According to r2SCAN ΔSCF on r2SCAN+rVV10 geometries, a Cl atom (bonded to Ti, and to 3 Mo of the surface; one of 2 alike) of intact adsorbed TiCl4 on bare Mo(110) (coverage 0.89 per nm²) (remark: not checked against measurements; partly dissociated, with a bond stretched by over 18%; at best metastable, as a reacted form is lower) has a Cl 2p3/2 binding energy plus the adsorbate-free surface's work function minus the 2p3/2 binding energy of Cl bonded to Ti in gaseous TiCl$_4$ of -1.82 eV, an initial-state part of BE(Cl 2p3/2) + Φ(adsorbate-free surface) − BE(2p3/2 of Ti-bonded Cl in TiCl$_4$ gas) of 0.81 eV and a screening term in ΔE$_B$(Cl 2p3/2) relative to Ti-bound Cl in TiCl$_4$(g), with the adsorbate-free work function φ added to the Fermi-referenced E$_B$ of -2.63 eV.
At the r2SCAN on HSE06 geometries level, a $\mathrm{Fe_{Si}}$ center in alpha-quartz SiO$_2$ [P3$_2$21] (charge +1, spin 3/2, about C2 symmetry, nucleus: Si with 4 O at 1.60 to 1.69 Å, 3.13 Å from the atom with the most spin, mean of 2 alike) shows a net spin within the atom's Voronoi cell of 0.009 electrons.
At the a mean-field microkinetic model on r2SCAN+rVV10//rev-vdW-DF2 (worse than guessing on published processes) level, thermal ALD of NiSi2 on Si-terminated NiSi2(111) from Ni(Me-amd)2, then Si2Cl6, then H2 (doses: 10 Pa for 2 s then 100 Pa for 10 s then 100 Pa for 10 s, with 5 s purges, Me-amd: N,N'-dimethylacetamidinate) (remark: this model missed its lab check; growth from the precursor alone may be false; the precursor already loosens a ligand as it lands; the model has no sink for the precursor's carbon, so any that stays limits growth; saturation is unsure, as dense layers rebuild the surface; no growth of NiSi2, with solid Si3N4 favoured; that may be false, as this functional puts deposition too far uphill) shows a net number of Ni atoms deposited per unit area per cycle at 100 °C of 0.00 atoms/nm² and a net number of Si atoms deposited per unit area per cycle at 100 °C of 0.00 atoms/nm².
At the B2GP-PLYP-D3(BJ)//ωB97X-D3(BJ) level, the gas-phase dissociative ionization e⁻ + BMe3 → BMe2⁺ + CH3 + 2 e⁻ (remark: not checked against measurements) shows a 0 K thermochemical limit for the reaction of 10.31 eV.
At the scalar-relativistic PBE0 level, an isolated neutral Sc–Co atom pair (lowest electronic state found, head-on collision, vs. center-of-mass energy) (remark: not checked against measurements) shows a closest-approach distance at 1000 eV of 0.507 Å and a closest-approach distance at 3000 eV of 0.3402 Å.
At the TASK on r2SCAN geometries level, InAs (space group F-43m) doped with 6.6×10²⁰ cm⁻³ Mg occupying 3.7% of the In sublattice (periodic impurity array (q = 0), undoped r2SCAN+rVV10 latt. params., w/o SOC) (remark: the same calculation in HSE06 missed its lab check) shows a theoretical change in E$_g$ with doping (host-like valence edge to host-like conduction edge) of 0.087 eV.
At the LAK on r2SCAN geometries level, an O atom (bonded to 2 In and 2 Ga; 3.08 Å from the defect) at an O vacancy (charge +2; the missing O was bonded to 2 In and 1 Ga; nearest metals Ga at 2.5 Å, In at 2.5 Å, In at 2.6 Å, Ga at 2.7 Å and In at 3.4 Å) in indium gallium oxide (amorphous, 1 In per 1 Ga) (remark: such values missed their lab check; a learned potential made the glass; the sign means little, as η is near 1) shows a NQCC C_Q for ¹⁷O of 2.75 MHz.
At the B2GP-PLYP-D3(BJ)//ωB97X-D3(BJ) level, gaseous CuI2 (name: copper diiodide) (remark: the double hybrid and the other functionals disagree; includes a large, rough spin-orbit shift) shows a vertical ionization energy of 7.84 eV.
At the B2GP-PLYP-D3(BJ)//ωB97X-D3(BJ) level, the gas-phase dissociative ionization e⁻ + Nb(NtBu)(NEt2)2 → Nb(NEt2)2 + NtBu⁺ (rearranged) + 2 e⁻ (remark: not checked against measurements) shows a 0 K thermochemical limit for the reaction of 11.74 eV.
According to harmonic transition-state theory on RPBE//rev-vdW-DF2, NH$_2$(ads) → NH(ads) + H(ads) on HfN(100) with mixed Hf/N termination (remark: the program warned about an electronic state) has a log10 k$_f$(200 °C) in s⁻¹ of -2.9, a log10 k$_f$(300 °C) in s⁻¹ of 0.0, a log10 k$_f$(400 °C) in s⁻¹ of 2.0 and a 300 °C reverse rate constant per site at unit coverages, log10(k/s⁻¹) of 0.7.
According to ωB97M-V//ωB97X-D3(BJ), the gas-phase dissociative ionization e⁻ + PO(OMe) → P(OMe)⁺ + O + 2 e⁻ (remark: not checked against measurements) has a 0 K thermochemical limit for the reaction of 15.03 eV.
According to PBEsol + Boltzmann transport with electron-phonon scattering, La$_2$CCl [R$\bar{3}$m] (remark: the same calculation in r2SCAN missed its lab check on Hall coefficients for a constant mean free path; so anisotropic that a polycrystal's value can lie far from the mean) has a 295 K ordinary Hall coeff. (low field, B along a, − for electrons, + for holes) of -4.35 ×10⁻¹⁰ m³/C, a normal Hall coefficient at 295 K in a weak magnetic field parallel to c (negative for n-type conduction) of -4.24 ×10⁻¹⁰ m³/C, a 295 K ordinary Hall coeff. (low field, avg. over directions, − for electrons, + for holes) of -4.32 ×10⁻¹⁰ m³/C and a Hall mobility μ$_H$ limited by electron-phonon scattering (T = 295 K, from orientationally averaged quantities) of 12 cm²/(V s).
According to HSE06 hybrid DFT, P on Si's site in beta-Si3N4 [P63/m] (charge 0, spin 1/2, about C1 symmetry, nucleus: P with 4 N at 1.67 to 1.81 Å, part of the defect and with the most spin) (remark: this charge is never the stable one) has a net spin within the atom's Voronoi cell of 0.380 electrons, a s-projected spin magnetization within the atom's PAW sphere of 0.034 electrons, an atomic p spin population ρ$_p$ (PAW sphere) of 0.150 electrons and a d-orbital spin population in the atom's PAW sphere of 0.072 electrons.
According to r2SCAN+rVV10, the 4-cation-layer α-Al$_2$O$_3$(10$\bar{1}$0) slab (corundum, R$\bar{3}$c) in vacuum (Miller indices referred to a 4.8 × 4.8 × 13.0 Å cell, clean surface) (remark: not checked against measurements; the film left that phase as it relaxed, and what it became depends on the search) has a half the slab's total excess 2D stress along the 4.75 Å lattice vector (tensile positive) of 1.15 N/m, an excess in-plane normal force per unit width per face perpendicular to the 4.75 Å cell edge (positive in tension) of 7.82 N/m and a magnitude of the excess stress σ$_{xy}$ per face (x along the 4.75 Å cell edge) of 0.00 N/m.
According to ωB97M-V/C-PCM//B3LYP-D4, F⁻ attack on a VO(OH)$_2$-OVO(OH)$_2$ cluster representing V$_2$O$_5$ with V–O bond rupture in aqueous medium (3 additional explicit H₂O, etchant at 1 mol L⁻¹, path starting with binding of the new group at the metal center) (remark: this method missed its lab check; the metal has fewer neighbors than in many solids, so may react far more easily than its film; the metal may hold too few waters; ωB97M-V's barriers on metals are below measured ones; forms with a further bridge, which can be much lower, were left out) has an activation free energy at 25 °C (largest rise from the reactants or any earlier minimum) of 32.5 kJ/mol and a per-bond log10 TST rate (rate in s⁻¹) for 1 M etchant at T = 25 °C of 7.1.
According to HSE06 hybrid DFT, the $\mathrm{V_{Hf}}$–$\mathrm{W_{Hf}}$ complex in ordered Hf$_{0.5}$Zr$_{0.5}$O$_2$ [Pc] (ordered alloy, ground-state structure in each charge state) (remark: not checked against measurements) has a (2-/3-) defect level above the top of the valence band of 3.78 eV.